Calculations on NiRhAl$_{2}$ (Fm-3m, no. 225) with GGA-PBEsol yield a computed E$_{g}$ of 0.00 eV.